With WC, we obtain for aluminum trifluoride (space group R-3c, no. 167) (lattice fixed to that of CrF₃) (remark: doubtful) a hole mass (harmonic mean over directions) of 2.671 m_e.

With mBJ, we obtain for InGa₂Al₃N₆ (space group P3m1, no. 156) (-3% [0001] uniaxial strain) a hole mass (harmonic mean over directions) of 0.997 m_e.

With r²SCAN, we obtain for YSc₃Al₂N₆ (space group C2, no. 5) (-1% (001) biaxial strain) a hole mass (harmonic mean over directions) of 0.431 m_e, an energy relative to the unstrained cell of 3.536 meV/atom and a mean in-plane stress, positive in tension of -5.237 GPa.

Calculations on YScAl2O6 (space group R3) with mBJ (remark: doubtful) yield a hole mass (harmonic mean over directions) of 2.063 m_e.

Calculations on Li2NbBiO6 (space group R-3) (+1.5% biaxial strain in the (0001) plane) with GGA-PBEsol yield a hole mass (harmonic mean over directions) of 2.253 m_e.

With GGA-PBE, we obtain for Rb₄SnPtBr₁₂ (space group P-3m1, no. 164) (remark: doubtful) a hole mass (harmonic mean over directions) of 3.168 m_e.

Calculations on SnSi₄C₅ (space group I-4m2, no. 119) (-0.75% (100) biaxial strain) with GFN1-xTB (tight binding) yield a hole mass (harmonic mean over directions) of 0.800 m_e, an energy relative to the unstrained cell of 1.866 meV/atom and a mean in-plane stress, positive in tension of -3.428 GPa.

With optB88-vdW, we obtain for Ga₃Al₃P₂As₄ (space group P3m1, no. 156) (+3.38% shear deformation between [1-100] and [0001]) a hole mass (harmonic mean over directions) of 0.210 m_e.

Calculations on AlBiFe₂O₆ (space group R3, no. 146) (uniaxial [0001] strain of +1.5%, laterally clamped) with GGA-PBEsol yield a hole mass (harmonic mean over directions) of 1.663 m_e, a largest spin moment on one atom of 3.660 μB, an energy relative to the unstrained cell of 1.316 meV/atom and a uniaxial stress, positive in tension of 3.018 GPa.

With GGA-PBEsol, we obtain for BaCaTi2O6 (space group Amm2) (on the lattice of BaSrTi2O6) (remark: doubtful) a hole mass (harmonic mean over directions) of 1.230 m_e.

With r²SCAN, we obtain for h-boron nitride (space group P6₃/mmc, no. 194) (remark: doubtful) a hole mass (harmonic mean over directions) of 0.990 m_e.

With GGA-PBE, we obtain for Zn6S5Te (space group Cm) (+1% uniaxial strain along [100]) a hole mass (harmonic mean over directions) of 0.314 m_e, an energy relative to the unstrained cell of 0.518 meV/atom and a uniaxial stress, positive in tension of 0.815 GPa.